First-principles data

rev-vdW-DF2//r2SCAN+rVV10 run on amorphous Al2O3 with 7.2 OH per nm², reaction butanal → butanal* (bound by its C and its O, with one of the surface's OH pulled off it and onto the C in the product's settled form), 1.11 nm² cell (remark: not checked against measurements; one patch of a glass that a learned potential made; the slab has a lower form) finished: reaction energy (from the separated reactants to the adsorbed products, with the surface annealed) = -0.89 eV
transition-state theory on optB88-vdW//r2SCAN+rVV10 run on W(110) (clean surface), reaction HfI4 → HfI4* (between the inhibitors) at a full inhibitor layer of (dimethylamino)trimethylsilane (bound by SiMe3(NMe2) → SiC5H14N* + ½ H2; 2.0 per nm²), cell footprint 1.48 nm², gas pressure set to 10 Pa (remark: not checked against measurements; from a constrained structure, not a true saddle; the inhibitors move aside, over an unknown barrier; the top may be a constrained point on the way into the layer; with estimated vibrations) finished: Arrhenius activation energy of the reaction from the adsorbed state (250 °C) = 0.13 eV, log10 of the rate constant of the reaction from the adsorbed state in s⁻¹ (250 °C) = 11.2, log10 of the reaction probability per collision (250 °C) = -1.6
transition-state theory on rev-vdW-DF2//r2SCAN+rVV10 run on disordered RuO2 layer on Ru(0001), with 3.8 OH per nm² (a model of ruthenium's native oxide), reaction Ru(EtCp)2 → C14H17Ru* + H* (by C-H scission; Ru(EtCp)2 = bis(ethylcyclopentadienyl)ruthenium) at a full inhibitor layer of acetic acid (bound by AcOH + OH* → C2H3O2* + H2O; 3.8 per nm²), less one molecule per cell,, 1.57 nm² cell, gas at 10 Pa (remark: not checked against measurements; from a constrained structure, not a true saddle; its electronic state is in doubt; one patch of a glass that a learned potential made; the reference layer relaxed to a lower form; with estimated vibrations) finished: Arrhenius activation energy of the reaction from the adsorbed state (250 °C) = 1.65 eV, log10 of the rate constant of the reaction from the adsorbed state in s⁻¹ (250 °C) = -2.4, log10 of the reverse rate constant in s⁻¹ (250 °C) = 6.9, log10 of the forward rate per site in s⁻¹, ignoring the reverse reaction (250 °C) = -10.1
transition-state theory on optB88-vdW//r2SCAN+rVV10 run on amorphous HfO2 surface with an OH density of 6.7 nm⁻², reaction Hf(NEtMe)4 → HfC12H32N4(H)* (in which the surface's O-H bond parts, with what it took from the surface in brackets; Hf(NEtMe)4 = tetrakis(ethylmethylamido)hafnium) at a full inhibitor layer of (dimethylamino)trimethylsilane (bound by SiMe3(NMe2) + H* → SiC3H9* + C2H7N; 2.5 per nm²), cell footprint 1.19 nm², gas pressure set to 10 Pa (remark: not checked against measurements; a product has no bond to the surface, and might desorb; an unconfirmed saddle; one patch of a glass that a learned potential made; the product can fall back, so it assumes a further step that takes 1 s; with estimated vibrations) finished: log10 of the net rate per site in s⁻¹, ignoring competing reactions (150 °C) = -8.6, log10 of the net rate per site in s⁻¹, ignoring competing reactions (250 °C) = -10.4, log10 of the net rate per site in s⁻¹, ignoring competing reactions (350 °C) = -11.7